formula & symmetry & system & functional & remark & result \\
\hline
RuSi & #221 & Br$_\text{i}$ defect, in equilibrium with HBr and H$_{2}$ at 1 bar each, compound phases excluded & PBEsol on rescaled r2SCAN geometries & not checked against measurements; the small cell strains the interstitial, raising its energy & log10 of the solubility in Br atoms per host atom (100 °C) -151.3; log10 of the solubility in Br atoms per host atom (400 °C) -85.7; log10 of the solubility in Br atoms per host atom (800 °C) -55.2 \\
NiSi & Pnma & As-C pair (As on Si's site and C off-centre on a vacant Ni site), MnP type structure, 96-site supercell, 1.97 Å apart, on lattice sites 2.26 Å apart, sharing no host neighbours, C beside 3 Si and 1 Ni & r2SCAN & - & shortest C-Si distance 1.88 Å; displacement of C off the lattice site 0.96 Å \\
hydroxyl-terminated MgO(111) with 13.1 bridging OH groups per square nanometer & - & C atom (bonded to 3 H and N; C-N 1.45 Å; one of 6 alike) of intact adsorbed Hf(NMe2)4, adsorbed at a surface density of 1.09 × 10¹⁴ per cm² & PBEsol ΔSCF on r2SCAN+rVV10 geometries & not checked against measurements & core-level C 1s binding-energy shift (relative to C bonded to 3 H and N in gaseous Hf(NMe2)4, a mean over 8 such atoms) -1.87 eV \\
alpha-cristobalite SiO$_{2}$ (101) surface, single silanol coverage 4.9 /nm² & - & reaction Ni(CO)4 → Ni(CO)3* + CO (neutral ligand's displacement), slab model with a 1.63 nm² lateral cell & HSE06-D3(BJ)//r2SCAN+rVV10 & not checked against measurements & adsorption energy before reaction (negative if bound) -0.52 eV; reaction energy (from the separated reactants to the separated products) 0.68 eV; reaction energy (from the separated reactants to the separated products, at the best site found) 0.53 eV; reaction energy (from the separated reactants to the adsorbed products, before desorption) 0.50 eV; desorption energy of the gaseous product 0.18 eV \\
rhombohedral perovskite LaAlO$_{3}$ & - & H$_\text{i}$-H$_\text{i}$ pair, charge +2, Ci symmetry, local vibrational mode: the highest of 5, shared by the defect's H and H & PBEsol at r2SCAN's lattice & - & harmonic wavenumber 3155 cm-1 \\
bare (100) face of TiN & - & C atom (in C6H5CoO; bonded to O and Co, and to Ti of the surface) of the adsorbed product of the step CoCp(CO)2 → Co(C5H5)(CO)* + CO*, adsorbed at a surface density of 0.86 × 10¹⁴ per cm² & r2SCAN+rVV10 & the product may have lower forms & bond length C-O 1.21 Å; bond length C-Co 1.65 Å; bond length C-Ti (to the surface) 2.52 Å; height above the adsorbate-free surface's top heavy atom 2.3 Å \\
hydroxylated anatase TiO2(001), with 4.7 terminal OH per nm² & - & surface O atom (bonded to 2 Ti, and to Hf of the adsorbate; 1.1 Å below the adsorbate-free surface's top heavy atom) beside intact adsorbed Hf(OMe)4, coverage 0.78 per nm² & HSE06 ΔSCF on r2SCAN+rVV10 geometries & its lab check passed, but had no case like this; the real surface's full reconstruction is left out & core-level O 1s binding energy (from the vacuum level of the adsorbate-free surface, calibrated to one measured line) 536.40 eV; core-level O 1s binding-energy shift (relative to the substrate's own line) 0.64 eV \\
single iron adatom on bare WC(0001) ending in W & - & - & rev-vdW-DF2 & the same calculation in r2SCAN+rVV10 missed its lab check on metal adatoms & adsorption energy from the free atom (negative if bound) -4.349 eV \\
BCl$_{3}$ on Ge(100)-(2×1) bearing a SH–H pair on every dimer in the same-side (non-alternating) arrangement along the row & - & molecular adsorbate, areal density 0.78 nm⁻² & r2SCAN+rVV10 & not checked against measurements & adsorption energy (negative if bound) -0.62 eV \\
Ga-Zn-O in the amorphous phase (Ga:Zn at. ratio 1:1) & - & O atom (bonded to 2 Ga and 1 Zn; 2.79 Å from the defect) (the lower in coupling of 2 such) at an O vacancy with one H 3.9 Å away (charge -1; as H on metal; the missing O was bonded to 3 Ga; the metals nearest to the vacant site are Ga at 1.3 Å, Ga at 1.5 Å, Zn at 1.8 Å, Zn at 3.2 Å and Zn at 3.3 Å) & LAK on r2SCAN geometries & such values missed their lab check; a learned potential made the glass; metals trap two of the electrons & quadrupole coupling C_Q of ¹⁷O 4.50 MHz \\
the reaction HCOOH* → HCOO* + H* on Ru(10-15) precovered with 0.6 cymene per nm² & - & 1.69 nm² cell, cymene: p-cymene & harmonic transition-state theory on RPBE//rev-vdW-DF2 & the search may have missed a lower arrangement of the layer; any barrier to entering the layer is left out & log10 of the reaction probability per collision from the gas (300 °C, if the layer doesn't block it) -4.8 \\
rutile SnO$_{2}$ & #136 & Ni$_\text{Sn}$ defect, total magnetic moment 0 μB for q = 0 and 1 μB for q = -1, metastable configuration at q = -1 & HISS & a lower electronic state was found; such values missed their lab check & relaxation energy (charge 0, from the geometry of charge -1) 0.98 eV; Huang Rhys factor (charge 0, from the geometry of charge -1) 19; effective phonon energy (charge 0, along the 0/-1 configuration coordinate) 44 meV; relaxation energy (charge -1, from the geometry of charge 0) 1.05 eV; Huang Rhys factor (charge -1, from the geometry of charge 0) 21; effective phonon energy (charge -1, along the 0/-1 configuration coordinate) 44 meV \\
SiH$_{3}$CH$_{3}$* → SiH$_{2}$CH$_{3}$* + H* over Ni-terminated δ-Ni$_{2}$Si(100) (axes b < a < c) in the presence of 13.4 Si per nm² & - & slab area 1.05 × 10⁻¹⁴ cm² per cell & harmonic transition-state theory on rev-vdW-DF2 & this method missed its lab check on clean surfaces' barriers; the surface itself rearranges & log10 of the forward rate constant in s⁻¹ (200 °C) 6.0; log10 of the forward rate constant in s⁻¹ (300 °C) 7.0; log10 of the forward rate constant in s⁻¹ (400 °C) 7.7; log10 of the backward rate constant in s⁻¹ (300 °C, per site at unit coverages) -3.2; log10 of the reaction probability per collision from the gas (300 °C) -4.7 \\
O at an interstitial site in amorphous In-Ga oxide (In:Ga = 1:5 at. ratio) & - & where at net charge 0 the defect is a peroxide dumbbell, its two O ends bound to Ga at 1.97/2.01 Å and 1.92/2.02 Å respectively & DD-PBE0 & a learned potential made the glass; not checked against measurements, and a related check on crystals missed; a single hole may be bound too weakly; one site in one model; includes a lasting rearrangement of the glass; a lower form of another sort isn't counted & transition level below conduction band (-1/-2) 2.95 eV; transition level above valence band (-1/-2) 1.27 eV \\
In-Zn-O in the amorphous phase (In:Zn at. ratio 1:1) & - & O atom (neighbours Zn at 1.92 Å (which has 4 O), Zn at 2.00 Å (5 O), In at 2.09 Å (5 O), Zn at 2.16 Å (6 O)), defect-free, melt-quenched sample 6, broadened by 1 eV, energy scale aligned to the experimental peak of ZnO & LAK with a full core hole on r2SCAN geometries & not checked against measurements; a learned potential made the glass & peak cross-section of the O K-edge absorption (1st of 2 peaks) 1.03 Mb; peak cross-section of the O K-edge absorption (2nd of 2 peaks) 0.90 Mb \\
borosilicate glass with an atomic ratio B:Si = 4:15 (modeled as Si$_{30}$B$_{8}$O$_{72}$) & - & reaction Si-O + NH3 → Si-NH2 + H-O of one molecule with one Si-O bond, at one 1.62 Å bond selected for a low transition-state energy, attacked Si coordinated by 4 O, leaving O by 1 B and 1 Si, Si–O–B angle 126° & PBE0-D3(BJ) on r2SCAN+rVV10 geometries & barely checked against measurements; the glass is a bond-switching model; probably about 0.2 eV too low, to judge by coupled cluster on molecules; the highest of 2 saddles; a higher saddle may lie on the way & transition-state energy (relative to the free gas and the empty glass) 0.74 eV; activation barrier (from the molecule's lowest state beside the bond) 0.92 eV \\